First-principles data

| Formula | Symmetry | System | Method | Remark | net spin magnetic moment per cell [μ_B] |
|---|---|---|---|---|---|
| Cs2U2O7 | C2/m | neutral vacant O site (Va_O) (4-fold site), 33-atom host supercell | r2SCAN meta-GGA | doubtful | 2 |